Computed values

[r²SCAN] Cu2VTe3S in #8 (remark: doubtful: it includes the strain energy of another functional's geometry): energy of mixing ΔE_mix (reference states: Cu2VS4 and Cu2VTe4, both in space group P-42m) = -13.66 meV atom⁻¹